Computed values

PET-OMat-S (machine-learned potential) predicts that LiFeCl6 in P-1 has an elastic Debye temperature of 176.6 K.

GGA-PBEsol gives Ge2Sn2S3Se in Pm an elastic Debye temperature of 280.4 K.

GGA-PBEsol gives Ga5N4P in Imm2 an elastic Debye temperature of 556.3 K.

GGA-PBEsol predicts that NbAu2Ag in P4/mmm has an elastic Debye temperature of 239.0 K.

GGA-PBEsol predicts that NbTi3Si4 in Pm has an elastic Debye temperature of 625.0 K.

GGA-PBEsol predicts that Cs3RbCl4 in Cmmm has an elastic Debye temperature of 142.3 K.

GGA-PBEsol predicts that LuHOSe in P2_1/m has an elastic Debye temperature of 266.3 K.

GGA-PBEsol predicts that RbBaP in P6_3/mmc has an elastic Debye temperature of 219.3 K.

GGA-PBEsol predicts that Hf2IrSi2 in Immm has an elastic Debye temperature of 386.6 K.

HSE gives HfIr2Cu in P4/mmm an elastic Debye temperature of 341.5 K.

GGA-PBEsol gives WMoRh2 in P4/mmm an elastic Debye temperature of 471.3 K.

GGA-PBEsol gives YScIn2N4 in C2/m an elastic Debye temperature of 531.3 K.

HSE06+D3(BJ) gives Y2OS2 in Cmc2_1 an elastic Debye temperature of 416.1 K.

HSE predicts that cadmium metaborate in Cccm has an elastic Debye temperature of 522.0 K.

GGA-PBEsol gives AlIrZn2 in I-4m2 an elastic Debye temperature of 381.5 K.

r²SCAN predicts that BaCa2Zn2 in Cmmm has an elastic Debye temperature of 190.5 K.

GGA-PBEsol gives BaCaN12 in Pm an elastic Debye temperature of 270.8 K.

GGA-PBEsol predicts that Mg2CdZn3Te6 in P3m1 has an elastic Debye temperature of 191.4 K.

r²SCAN gives MoRh in P-6m2 an elastic Debye temperature of 427.7 K.

GGA-PBEsol gives AuCu2VSe4 in P-42m an elastic Debye temperature of 211.8 K.

GGA-PBEsol gives AuScO2 in R-3m an elastic Debye temperature of 322.5 K.

GGA-PBEsol predicts that MgZn4Te5 in I-4m2 has an elastic Debye temperature of 212.1 K.

GGA-PBEsol gives HfAuCuAl in F-43m an elastic Debye temperature of 214.6 K.

GGA-PBEsol predicts that BeZn4SSe4 in R3m has an elastic Debye temperature of 310.5 K.